DFT results

Ge3Si (space group P3m1), arsenic on the germanium site (site 4 of 6), As doping level: 4.17% by DFT-PBEsol -> length of lattice vector a 3.964 angstrom, unit-cell parameter c 12.99 angstrom, mean distance between the dopant and its 4 nearest neighbours 2.503 angstrom, ΔV/V (per-atom volumes) 0.610 %
Mg2CdZnO4 (magnesium cadmium zinc oxide) (space group P4mm), (110) face, 8.8 Å slab by DFT-PBE -> EA 3.3 eV
CoAg (space group R-3m), Ni substituting for Ag, 1 in 16 by DFT-r2SCAN (remark: doubtful: it includes the strain energy of another functional's geometry) -> ΔE_sub -0.2 eV
GaNbO4 (gallium niobium oxide) (space group Cmmm), (010) face, 10.0 Å slab by HSE06@PBE -> calculated bandgap 3.7 eV
AgCuNiSn intermetallic (space group Pmn2_1), (100) face, 6.7 Å slab by MACE-MPA-0 (machine-learned potential) -> surface energy 0.8 J m⁻²
Ga2AlAs3 (gallium aluminum arsenide) (space group Imm2), (010) face, 12.2 Å slab by DFT-PBE -> ionization energy 5.1 eV
(110)-oriented zincblende AlP surface, 11.7 Å slab by DFT-PBE -> ionization energy 5.7 eV
(111)-oriented fcc Pd surface, 9.1 Å slab by DFT-PBE -> density of states within about 0.2 eV of the Fermi energy 2.314 states/eV per atom
La5Sn3 intermetallic (space group P6_3/mcm), gallium on the tin site, Ga doping level: 8.33% by DFT-PBEsol -> density of states within about 0.4 eV of the Fermi energy 1.165 states/eV per atom
Ti2CN (space group R-3m) by DFT-PBE -> length of lattice vector a 3.030 angstrom, unit-cell parameter c 14.91 angstrom
(110)-oriented beta-Ga2O3 surface, 6.0 Å slab by PBE0@PBE (remark: doubtful: the cells may differ in a second way, such as a distortion that only some of them made, so their differences needn't come from the stated change) -> EA 4.3 eV [experiment: Ga2O3 (C2/m): electron affinity 4 eV (approximate)]
TiN (titanium nitride) (space group P6_3/mmc), neutral titanium vacancy, N-rich case, periodic cell with 48 atoms by DFT-PBEsol -> formation energy E_f 1.1 eV
SnGe2SiO8 (space group Cmm2), Bi substituting for Ge (site 1 of 2), 1 in 4 by HSE06+D3(BJ) (remark: doubtful) -> M_tot per cell 0.000 μB, maximum local spin moment 0.000 μB
zinc-blende InAs (space group F-43m), (110) surface, 13.1 Å film by DFT (LDA) -> ionization energy 5.0 eV [experiment: ionisation energy 5.31 eV (single crystal, (110) face, 2.5e+15 carriers per cm³, 300 K, photoelectric emission)]
Si2N2O (space group Cmc2_1) by HSE06@PBE -> calculated largest Eg near the Fermi energy 6.583 eV, calculated highest occupied to lowest unoccupied eigenvalue gap 6.583 eV
WMo3O12 (tungsten molybdenum oxide) (space group Pm) by HSE06@PBE -> calculated largest Eg near the Fermi energy 3.013 eV, calculated highest occupied to lowest unoccupied eigenvalue gap 3.013 eV
(001)-oriented TiGeSi surface (space group C2/c), 6.5 Å slab by DFT (LDA) -> vacuum work function 4.1 eV
rutile TiO2 (space group P42/mnm), (100) surface, 6.9 Å film by PBE+U (remark: doubtful: it includes the strain energy of another functional's geometry) -> surface energy 0.8 J m⁻² [experiment: TiO2 (rutile, P42/mnm): mean surface energy 2.2 J/m² (surface enthalpy)]
ScB2 (scandium boride) (space group Cmmm) by DFT-PBE -> length of lattice vector a 3.144 angstrom, lattice constant b 5.447 angstrom, unit-cell parameter c 3.527 angstrom, density ρ 3.660 g cm⁻³, mean nearest-neighbour (NN) spacing 2.054 angstrom, average distance between Sc and its 12 nearest neighbours 2.531 angstrom [experiment: ScB2 (P6/mmm): density 3.65 g/cm³]
SnSiTe (space group P4/nmm), P substituting for Te, 1 in 8 by optB86b-vdW (remark: doubtful: it includes the strain energy of another functional's geometry) -> ΔE_sub 0.8 eV
SiS2O6 (space group P2_1/c) by DFT-r2SCAN -> average distance between Si and its 6 nearest neighbours 1.778 angstrom
Fe2AsI (space group P4mm), tin on the arsenic site, Sn doping level: 25% by r²SCAN+rVV10 -> density of states within about 0.4 eV of the Fermi energy 0.598 states/eV per atom, near-EF spin polarization -23.22 %, M_tot per cell 21.63 μB, maximum local spin moment 2.747 μB
AlIn2GaTe3Se (space group Immm) by WC -> mean atomic volume 27 Å³ per atom
TaW intermetallic, (100)-cut slab, thickness ~11 Å, Nb replacing the outermost W atoms by DFT-PBEsol -> mean nearest-neighbour (NN) spacing 2.728 angstrom, geometric thickness (center to center of the outermost atoms) 9.541 angstrom, minimum distance d_min from a substitution site to any atom in the rest of the slab 2.685 angstrom